Within HSE, W on Hf's site next to interstitial H in monoclinic HfO2 (space group P21/c) (charge -1, spin 1, about C1 symmetry, nucleus: O with 3 Hf at 2.07 to 2.16 Å and 1 W at 2.67 Å, 2.67 Å from the atom with the most spin) is found to have an oxygen-17 hyperfine interaction tensor eigenvalue closest to zero of -16.7 MHz, a ¹⁷O principal hyperfine coupling constant (middle by magnitude) of -17.6 MHz, a principal component of A(¹⁷O) with the largest absolute value of -26.4 MHz and an A$_{iso}$^core(¹⁷O) of 2.40 MHz. Interstitial oxygen complexed with interstitial oxygen (O$_\text{i}$–O$_\text{i}$) in cubic yttrium sesquioxide (charge +1, spin 1/2, about C1 symmetry, nucleus: O with 4 Y at 2.22 to 2.35 Å, 2.95 Å from the atom with the most spin) was studied in HSE, where its oxygen-17 hyperfine interaction tensor eigenvalue closest to zero equals 0.53 MHz, its ¹⁷O principal hyperfine coupling constant (middle by magnitude) equals 0.61 MHz, its principal component of A(¹⁷O) with the largest absolute value equals -8.00 MHz and its A$_{iso}$^core(¹⁷O) equals 2.24 MHz. A gallium substitutional on aluminum complexed with a lanthanum substitutional on aluminum (Ga$_\text{Al}$–La$_\text{Al}$) in α-aluminum(III) oxide (charge +2, spin 1, about C1 symmetry, nucleus: O with 3 Al at 1.87 to 1.99 Å, with the most spin) was studied in HSE, where its oxygen-17 hyperfine interaction tensor eigenvalue closest to zero equals 24.4 MHz, its ¹⁷O principal hyperfine coupling constant (middle by magnitude) equals 24.6 MHz, its principal component of A(¹⁷O) with the largest absolute value equals -126 MHz and its A$_{iso}$^core(¹⁷O) equals 42.4 MHz. Within HSE, an aluminum substitutional on silicon complexed with a sulfur substitutional on oxygen (Al$_\text{Si}$–S$_\text{O}$) in quartz (silicon(IV) oxide) (space group P3$_{2}$21, #154) (charge +2, spin 1/2, about C1 symmetry, nucleus: O with 1 Si at 1.61 Å and 1 Al at 1.68 Å, 2.82 Å from the atom with the most spin) is found to have an oxygen-17 hyperfine interaction tensor eigenvalue closest to zero of -8.09 MHz, a ¹⁷O principal hyperfine coupling constant (middle by magnitude) of -8.18 MHz, a principal component of A(¹⁷O) with the largest absolute value of -23.9 MHz and an A$_{iso}$^core(¹⁷O) of 3.95 MHz. Within HSE, an oxygen substitutional on phosphorus complexed with a silicon substitutional on indium (O$_\text{P}$–Si$_\text{In}$) in zinc-blende indium monophosphide (space group F-43m, #216) (charge +1, spin 1/2, about Cs symmetry, nucleus: O with 1 Si at 1.62 Å and 1 In at 2.27 Å, part of the defect, 3.2 Å from the atom with the most spin) (remark: this charge is never the stable one) is found to have an oxygen-17 hyperfine interaction tensor eigenvalue closest to zero of -118 MHz, a ¹⁷O principal hyperfine coupling constant (middle by magnitude) of -118 MHz, a principal component of A(¹⁷O) with the largest absolute value of -133 MHz and an A$_{iso}$^core(¹⁷O) of 0.69 MHz. Within HSE, Hf on Ga's site next to Zn on Ga's site in β-Ga2O3 (space group C2/m) (charge +1, spin 1/2, on the Ga site with 4 O at a mean 1.84 Å and the Ga site with 6 O at a mean 2.00 Å, about C1 symmetry, nucleus: O with 2 Ga at 1.90 to 2.02 Å and 1 Zn at 1.98 Å, with the most spin) is found to have an oxygen-17 hyperfine interaction tensor eigenvalue closest to zero of 35.2 MHz, a ¹⁷O principal hyperfine coupling constant (middle by magnitude) of 35.9 MHz, a principal component of A(¹⁷O) with the largest absolute value of -289 MHz and an A$_{iso}$^core(¹⁷O) of 93.2 MHz. Within HSE, a substitutional Re impurity at the Sn site in tetragonal rutile SnO₂ (charge +2, spin 1/2, about D2h symmetry, nucleus: O with 1 Re at 1.90 Å and 2 Sn at 2.21 Å, 1.9 Å from the atom with the most spin, mean of 2 alike) is found to have an oxygen-17 hyperfine interaction tensor eigenvalue closest to zero of 0.89 MHz, a ¹⁷O principal hyperfine coupling constant (middle by magnitude) of -1.37 MHz, a principal component of A(¹⁷O) with the largest absolute value of 5.86 MHz and an A$_{iso}$^core(¹⁷O) of -3.03 MHz. An yttrium substitutional on germanium complexed with an oxygen monovacancy (Y$_\text{Ge}$–V$_\text{O}$) in α-quartz germanium(IV) oxide (space group P3$_{1}$21, #152) (charge 0, spin 1/2, about C1 symmetry, nucleus: O with 2 Ge at 1.74 to 1.76 Å, 3.36 Å from the atom with the most spin) was studied in HSE (remark: this charge is never the stable one), where its oxygen-17 hyperfine interaction tensor eigenvalue closest to zero equals -5.47 MHz, its ¹⁷O principal hyperfine coupling constant (middle by magnitude) equals -5.62 MHz, its principal component of A(¹⁷O) with the largest absolute value equals -12.6 MHz and its A$_{iso}$^core(¹⁷O) equals 1.60 MHz. Within HSE, a cadmium substitutional on zirconium (Cd$_\text{Zr}$) in monoclinic zirconium(IV) oxide (charge -1, spin 1/2, about C1 symmetry, nucleus: O with 2 Zr at 2.10 to 2.15 Å, 1 O at 2.39 Å and 1 Cd at 2.48 Å, with the most spin) (remark: this charge is never the stable one) is found to have an oxygen-17 hyperfine interaction tensor eigenvalue closest to zero of 67.0 MHz, a ¹⁷O principal hyperfine coupling constant (middle by magnitude) of 68.9 MHz, a principal component of A(¹⁷O) with the largest absolute value of -265 MHz and an A$_{iso}$^core(¹⁷O) of 95.7 MHz. Within HSE, a nitrogen substitutional on oxygen complexed with an oxygen monovacancy (N$_\text{O}$–V$_\text{O}$) in rock-salt magnesium monoxide (charge +2, spin 1/2, about C2 symmetry, nucleus: O with 6 Mg at 2.07 to 2.17 Å, 2.9 Å from the atom with the most spin, mean of 2 alike) is found to have an oxygen-17 hyperfine interaction tensor eigenvalue closest to zero of 0.01 MHz, a ¹⁷O principal hyperfine coupling constant (middle by magnitude) of -0.13 MHz, a principal component of A(¹⁷O) with the largest absolute value of -11.1 MHz and an A$_{iso}$^core(¹⁷O) of 2.76 MHz. Within HSE, an iridium substitutional on zinc (Ir$_\text{Zn}$) in wurtzite zinc monoxide (charge +1, spin 1, about Cs symmetry, nucleus: O with 4 Zn at 1.95 to 1.97 Å, 4.97 Å from the atom with the most spin, mean of 2 alike) is found to have an oxygen-17 hyperfine interaction tensor eigenvalue closest to zero of -1.65 MHz, a ¹⁷O principal hyperfine coupling constant (middle by magnitude) of -1.68 MHz, a principal component of A(¹⁷O) with the largest absolute value of -3.01 MHz and an A$_{iso}$^core(¹⁷O) of 0.28 MHz.